Simulation summary

TlAgCoBr4 [I-4] by r2SCAN+U+rVV10 -> magnetisation 0.16 T